{"compound": "gaseous Sn(CH2Ph)Cl3", "system": "name: (benzyl)trichlorotin", "method": "ωB97X-D3(BJ)", "zero point energy (ZPE) [eV]": 3.362}
{"compound": "N dangling bond (backed by three Ga) with added H near the interface of Al2O3 on Al0.25Ga0.75N(0001)", "system": "interface 2 (Al2O3 on N-polar Al0.25Ga0.75N(000-1)), 1.2 Å into the Al0.25Ga0.75N", "method": "HISS", "remark": "one site in one model; a lower structure may be missing; not checked against measurements", "ΔE_rxn for passivation at E_F = (E_C + E_V)/2 of Al0.25Ga0.75N (molecular H2 reservoir, negative = exothermic) [eV]": -2.26}
{"compound": "HF on clean Cu(100)", "system": "molecular adsorption, coverage 0.99 nm⁻²", "method": "RPA@PBEsol//r2SCAN+rVV10", "remark": "not checked against measurements", "E_ads (negative for stable adsorption) [eV]": -0.02}
{"compound": "Sn-substituted perovskite CaTiO3 (2 Sn on Ti sites per 8 formula units)", "system": "SG P21, 1 SQS cell, unstressed", "method": "r2SCAN+rVV10", "remark": "not checked against measurements", "maximum deviation of oxygen from its ideal crystallographic position [Å]": 0.63}
{"compound": "reaction Ru(acac)* → Ru(CH3C(O)CHC(CH2)O)* + H* on Ru(10-15)", "system": "acac: acetylacetonate", "method": "rev-vdW-DF2", "remark": "this method puts whole depositions too far uphill", "reaction energy at infinite separation of the adsorbed species [eV]": -0.71}
{"compound": "a 2-atom Au cluster on Si(111), with one CH3 on each top Si atom", "system": "lowest heaped or upright form", "method": "r2SCAN+rVV10", "remark": "may include a change of the surface itself", "smallest Au-Au separation within the cluster [Å]": 2.47, "shortest distance to a surface H atom [Å]": 1.98, "Q_Bader of the cluster [e]": -0.12, "cluster-projected net spin moment, Hirshfeld scheme [μB]": 0.0, "adhesion energy relative to the free cluster frozen in its supported geometry (positive = bound) [eV]": 0.84}
{"compound": "bare Al(111)", "system": "surface Al atom (bonded to 7 Al, and to 2 O of the adsorbate; 0.1 Å above the adsorbate-free surface's top heavy atom; one of 2 alike) beside reacted O3 (split into 3 × O (on Al)), coverage 0.91 per nm²", "method": "r2SCAN on r2SCAN+rVV10 geometries", "remark": "other products may be lower", "ground-state q_Bader(Al) [e]": 1.35, "Q_Bader of Al (final state, incl. core-hole charge) [e]": 0.44}
{"compound": "the gas-phase reaction BiH2(OiPr) → BiH + iPrOH", "method": "ωB97M(2)//PBE0-D3(BJ)", "remark": "not checked against measurements; the products need a change of spin", "Δ‡H at 298 K (one step) [kJ/mol]": 145.5}
{"compound": "amorphous HfO2 with a starting OH coverage of 6.7 nm⁻² and an adsorbed HF loading of 3.3 nm⁻²", "system": "1.20 nm² surface cell", "method": "r2SCAN+rVV10", "remark": "a rebuilt layer, which a real surface needn't reach; one patch of a glass that a learned potential made", "⟨q_Bader⟩, added H, CN_O = 1 [e]": 0.63, "⟨d(H–O)⟩ for added H bonded to 1 O [Å]": 0.975}
{"compound": "pristine tungsten (110) substrate", "system": "C atom (in C2H5; bonded to 2 H and C, and to 3 W of the surface; one of 2 alike) of reacted AlEt3 (split into C2H5Al (on W) and 2 × C2H5 (on W)), at a coverage of 0.88/nm²", "method": "RPBE ΔSCF on r2SCAN+rVV10 geometries", "remark": "not checked against measurements; other products may be lower", "core-level C 1s binding-energy shift (relative to C bonded to 2 H, C and Al in gaseous AlEt3, after adding the adsorbate-free surface's work function) [eV]": 0.35}
{"compound": "splitting of chemisorbed CH2C(CH2)NH into adsorbed CH2C(CH2)N and a hydrogen adatom on Al-terminated θ-CuAl2(001)", "method": "optB88-vdW//rev-vdW-DF2", "remark": "the same calculation in rev-vdW-DF2 missed its lab check; the surface itself rearranges", "forward activation barrier from the adsorbed reactant [eV]": 1.41}
{"compound": "amorphous mixed oxide of indium, gallium and zinc in the atomic proportions 3:2:1", "system": "O atom (bonded to 3 In and 1 Zn; to 3 In without the defect; 2.90 Å from the defect) at an O vacancy (charge 0; the missing O was bonded to 3 In and 1 Ga; nearest metals In at 1.4 Å, Ga at 2.1 Å, In at 2.3 Å, In at 2.6 Å and Zn at 3.3 Å)", "method": "r2SCAN", "remark": "such values missed their lab check; a learned potential made the glass; it may ionize in a larger cell; the sign means little, as η is near 1", "¹⁷O NMR quadrupolar coupling parameter C_Q [MHz]": 2.84, "asymmetry parameter of the nuclear quadrupole interaction": 0.92}
{"compound": "amorphous InGaZnO4 with a surface OH density of 6.9 nm⁻²", "system": "O atom (in Cl3HOTa; bonded to H and Ta) of the adsorbed product of the step O-TaCl4* + H2O → O-TaCl3(OH)* + HCl (earlier: TaCl5 binds at O-H and loses Cl as HCl), at a coverage of 0.86/nm²", "method": "PBEsol ΔSCF on r2SCAN+rVV10 geometries", "remark": "not checked against measurements; one small patch, and a learned potential made the glass; the surface is metastable, as it has a lower form; the product may have lower forms", "shift in O 1s core ionisation energy relative to oxygen attached to 2 H in H2O gas [eV]": -2.98}
{"compound": "reaction Me-amd* + O* → CH3NC(CH3)NCH2* + OH* on Rh(111)", "system": "Me-amd: N,N'-dimethylacetamidinate", "method": "optB88-vdW//rev-vdW-DF2", "remark": "not checked against measurements", "reaction energy at infinite separation of the adsorbed species [eV]": -0.01}
{"compound": "amorphous Al2O3 with 7.2 OH per nm²", "system": "MoO2Cl2 adsorbed on a full inhibitor layer of benzotriazole (bound by benzotriazole + OH* → C6H4N3* + H2O; 3.6 per nm²), less one molecule per cell,, 1.11 nm² cell", "method": "transition-state theory on ωB97M-V//r2SCAN+rVV10", "remark": "not checked against measurements; one patch of a glass that a learned potential made; the slab has a lower form; with estimated vibrations", "Arrhenius activation energy for molecular desorption (400 °C) [eV]": 1.27, "log10(k_des/s⁻¹) for molecular desorption at 250 °C": 6.1, "log10(k_des/s⁻¹) for molecular desorption at 400 °C": 8.9, "log10(k_des/s⁻¹) for molecular desorption at 550 °C": 10.6}
{"compound": "Mo_Pt defect 1.0 Å beneath the Si-terminated (011) surface of PtSi", "system": "indexed with b < a < c", "method": "RPBE on rescaled rev-vdW-DF2 geometries", "remark": "the same calculation in rev-vdW-DF2 missed its lab check on pure metals", "formation energy of substitutional Mo on the Pt site (referenced to the elemental solids) [eV]": 1.42, "seg. energy (ref. like site at depth 4.0 Å, negative favors this site) [eV]": 0.53}